| compound | symmetry | theory | remark | lowest Γ-point phonon frequency excluding acoustic modes (imaginary reported as negative) [cm⁻¹] |
|---|---|---|---|---|
| AsBiHg | R3m, no. 160 | PET-OMat-S (machine-learned potential) | doubtful: it relaxed to a cell whose proportions differ from the given one's by over 8% | 24.22 |